Simulation summary

According to r²SCAN+rVV10, Fe2TaTe3 (P21/m, No. 11) has a μ_0M_s of 0.39 T and a spin polarization of the density of states at the Fermi level of -49 %.

According to r2SCAN meta-GGA, Sr4Al3Sn (Pmm2) has a μ_0M_s of 0.029 T and a spin polarization of the density of states at the Fermi level of 0.0 %.